Computed values

Q: What does r2SCAN on HSE06 geometries give for Hf on Si's site next to N on O's site in alpha-quartz SiO2 (P3221) (charge +1, spin 1, about C1 symmetry, nucleus: O with 1 Si at 1.62 Å and 1 Hf at 1.91 Å, 2.73 Å from the atom with the most spin) (remark: in a test radical the isotropic part was over 25% off the all-electron value)?
A: The ¹⁷O A_iso is -7.67 MHz and the ¹⁷O anisotropic HFCC A_aniso (A∥ = A_iso + 2A_aniso) is -3.98 MHz.

Q: What does DD-PBE0 on HSE06 geometries give for a Mn_Zr center in monoclinic zirconium(IV) oxide (P21/c) (charge +1, spin 2, about C1 symmetry, nucleus: O with 3 Zr at 2.05 to 2.19 Å, 4.1 Å from the atom with the most spin)?
A: The ¹⁷O A_iso is -1.54 MHz, the ¹⁷O anisotropic HFCC A_aniso (A∥ = A_iso + 2A_aniso) is -1.63 MHz, the C_Q(¹⁷O) is 0.97 MHz and the Voronoi atomic spin population ρ is 0.034 electrons.

Q: What does HSE06 hybrid DFT give for N_O–Na_Mg in magnesium monoxide (Fm-3m) (charge 0, spin 1, about C2v symmetry, nucleus: O with 5 Mg at 2.02 to 2.12 Å and 1 Na at 2.22 Å, 3.08 Å from the atom with the most spin, mean of 4 alike)?
A: The ¹⁷O A_iso is -1.56 MHz, the ¹⁷O anisotropic HFCC A_aniso (A∥ = A_iso + 2A_aniso) is -2.22 MHz, the C_Q(¹⁷O) is 1.11 MHz, the quadrupole asymmetry parameter is 0.46, the Voronoi atomic spin population ρ is 0.022 electrons and the spin-up minus spin-down s occupation in the atom's PAW sphere is 0.001 electrons.

Task: estimate the PBEsol on HSE06 geometries result for Nb_Hf–Y_Hf in baddeleyite-type hafnium(IV) oxide (charge -1, spin 1/2, about C1 symmetry, nucleus: O with 1 Hf at 2.01 Å, 1 Nb at 2.02 Å and 1 Y at 2.27 Å, 2.02 Å from the atom with the most spin).
Answer: ¹⁷O A_iso 4.47 MHz, ¹⁷O anisotropic HFCC A_aniso (A∥ = A_iso + 2A_aniso) -4.41 MHz, C_Q(¹⁷O) -1.60 MHz and Voronoi atomic spin population ρ 0.042 electrons

Task: estimate the DD-PBE0 on HSE06 geometries result for N_O–Vac_Al in θ-aluminum(III) oxide (C2/m) (charge +1, spin 1/2, on the Al site with 4 O at a mean 1.77 Å and the O site with 3 Al at a mean 1.83 Å, about C1 symmetry, nucleus: O with 4 Al at 1.87 to 2.00 Å, 2.34 Å from the atom with the most spin).
Answer: ¹⁷O A_iso -11.2 MHz, ¹⁷O anisotropic HFCC A_aniso (A∥ = A_iso + 2A_aniso) -4.06 MHz, C_Q(¹⁷O) 2.48 MHz and Voronoi atomic spin population ρ 0.020 electrons

Q: What does r2SCAN on HSE06 geometries give for F_O–N_O in ordered Hf0.5Zr0.5O2 (Pc) (polar orthorhombic phase, Hf and Zr in alternate (001) planes, charge -1, spin 1/2, on the O site with 1 Hf and 2 Zr at a mean 2.11 Å and the O site with 2 Hf and 2 Zr at a mean 2.19 Å, about C1 symmetry, nucleus: O with 2 Hf at 2.13 to 2.18 Å and 2 Zr at 2.14 to 2.18 Å, 2.18 Å from the atom with the most spin) (remark: in a test radical the isotropic part was over 25% off the all-electron value)?
A: The ¹⁷O A_iso is -7.01 MHz and the ¹⁷O anisotropic HFCC A_aniso (A∥ = A_iso + 2A_aniso) is -6.40 MHz.

Task: estimate the r2SCAN on HSE06 geometries result for Hf_Ge–H_i in hexagonal germanium(IV) oxide (charge 0, spin 1/2, about C1 symmetry, nucleus: O with 2 Ge at 1.73 to 1.76 Å, 1.76 Å from the atom with the most spin) (remark: this charge is never the stable one; in a test radical the isotropic part was over 25% off the all-electron value).
Answer: ¹⁷O A_iso -34.5 MHz and ¹⁷O anisotropic HFCC A_aniso (A∥ = A_iso + 2A_aniso) -9.34 MHz

Task: estimate the r2SCAN on HSE06 geometries result for Ni on Ti's site in tetragonal SrTiO3 (I4/mcm) (charge -1, spin 1/2, about C1 symmetry, nucleus: O with 1 Ni at 1.92 Å, 1 Ti at 1.92 Å and 4 Sr at 2.66 to 2.79 Å, 1.92 Å from the atom with the most spin) (remark: some of the distortion may be the host's own; in a test radical the isotropic part was over 25% off the all-electron value).
Answer: ¹⁷O A_iso -11.2 MHz and ¹⁷O anisotropic HFCC A_aniso (A∥ = A_iso + 2A_aniso) 1.72 MHz

Task: estimate the PBEsol on HSE06 geometries result for Si_Hf–Vac_O in zircon-type hafnium(IV) silicate (charge -1, spin 1/2, about C1 symmetry, nucleus: O with 2 Si at 1.65 to 1.75 Å and 1 Hf at 2.35 Å, 1.75 Å from the atom with the most spin).
Answer: ¹⁷O A_iso -74.2 MHz, ¹⁷O anisotropic HFCC A_aniso (A∥ = A_iso + 2A_aniso) -7.50 MHz, C_Q(¹⁷O) -4.67 MHz and Voronoi atomic spin population ρ 0.051 electrons

Task: estimate the r2SCAN on HSE06 geometries result for Fe_Ga–Ge_Ga in beta-gallium sesquioxide (charge 0, spin 2, on the Ga site with 4 O at a mean 1.84 Å and the Ga site with 6 O at a mean 2.00 Å, about C1 symmetry, nucleus: O with 2 Ga at 1.81 Å and 1 Fe at 2.00 Å, 2.0 Å from the atom with the most spin) (remark: in a test radical the isotropic part was over 25% off the all-electron value).
Answer: ¹⁷O A_iso -16.5 MHz and ¹⁷O anisotropic HFCC A_aniso (A∥ = A_iso + 2A_aniso) -1.26 MHz

Task: estimate the DD-PBE0 on HSE06 geometries result for Ag_Zn–In_Zn in wurtzite zinc monoxide (P63mc) (charge +1, spin 1/2, about C1 symmetry, nucleus: O with 3 Zn at 1.97 to 1.98 Å and 1 Ag at 2.19 Å, 2.19 Å from the atom with the most spin).
Answer: ¹⁷O A_iso -44.2 MHz, ¹⁷O anisotropic HFCC A_aniso (A∥ = A_iso + 2A_aniso) -30.3 MHz, C_Q(¹⁷O) -3.00 MHz and Voronoi atomic spin population ρ 0.180 electrons